tetragonal NiCu2Ag (space group P4/mmm) was studied in PET-OMat-S (machine-learned potential) (remark: without LO-TO splitting), where its highest optical phonon frequency at Γ equals 232 cm^-1.